{"formula": "reaction Ru(EtCp)(dmpd)* + H* → Ru(dmpd)* + EtCpH* on Ru(0001) precovered with 5.0 H per nm²", "case": "1.59 nm² cell, EtCpH: 1-ethylcyclopentadiene, dmpd: 2,4-dimethylpentadienyl", "xc": "optB88-vdW//rev-vdW-DF2", "remark": "the same calculation in rev-vdW-DF2 missed its lab check on clean surfaces' barriers; the search may have missed a lower arrangement of the layer; the path may rise further; only an estimate, as no saddle converged", "E_act vs. separately adsorbed reactants [eV]": 1.00}
{"formula": "step in which adsorbed CH3C(O)O and adsorbed O react to give adsorbed CH2C(O)O and adsorbed OH on Mo(321)", "xc": "optB88-vdW//rev-vdW-DF2", "remark": "the same calculation in rev-vdW-DF2 missed its lab check", "E_act vs. separately adsorbed reactants [eV]": 1.27}
{"formula": "surface reaction Rh(CH2CHCHCH2)* + O* = Rh* + CH2CHCHCH2O* on the (211) facet of Rh", "xc": "optB88-vdW//rev-vdW-DF2", "remark": "the same calculation in rev-vdW-DF2 missed its lab check; the saddle is only one stage's, and another may be higher; DFT didn't follow the whole path", "E_act vs. separately adsorbed reactants [eV]": 1.86}